Computed values

Within transition-state theory on r²SCAN+rVV10, the reaction [C6H6N]* + TiI4 → I* + [C6H6N]TiI3* at a full inhibitor layer of aniline (bound by aniline → C6H6N* + ½ H2; 4.5 per nm²), less one molecule per cell, on clean TiN(100) (at a gas pressure of 10 Pa, in a 1.78 nm² simulation cell) (remark: not checked against measurements; a product has no bond to the surface, and might desorb; other bonds change too; the product can fall back, so it assumes a further step that takes 1 s; with estimated vibrations) is found to have a log10 of the net rate per site in s⁻¹, ignoring competing reactions (250 °C) of -8.4, a log10 of the net rate per site in s⁻¹, ignoring competing reactions (400 °C) of -9.6 and a log10 of the net rate per site in s⁻¹, ignoring competing reactions (550 °C) of -10.3.